Simulation summary

Ge-Si bond breaking by OH⁻(aq) in SiGe modeled as a Ge(SiH3)(OH)2-SiH3 cluster, 2 further explicit waters, etchant at 1 mol/L, an alternative to the lowest path found, associative path by LC-ωPBE-D3(BJ)/SMD//B3LYP-D4 (remark: this method missed its lab check; ωB97M-V's barriers for Ge and SiGe are far above those from measured etch rates) → Gibbs free energy of activation ΔG‡ at 25 °C for the greatest climb from the reactants or any previously reached minimum 76.6 kJ/mol
monoclinic hafnium oxide, S_O–La_Hf center, charge +1, on the O site with 3 Hf at 2.04 to 2.14 Å, atom: O with 2 Hf at 1.98 to 2.12 Å and 1 La at 2.24 Å, 2.2 Å from the defect by HSE06 ΔSCF on r2SCAN geometries (remark: such values missed their lab check) → O 1s BE shift referenced to the same crystallographic site in the pristine host -0.22 eV, ΔEB(O 1s) relative to the perfect-crystal O site average -0.48 eV